We ran rSCAN on neutral V_S (site 3 of 5) in monoclinic Hf2Sn2S7Te (Cm, monoclinic) (24 atoms per supercell) and found that its calculated largest energy gap near the Fermi level is 0.554 eV and its calculated energy separation between the highest filled and lowest empty states is 0.554 eV.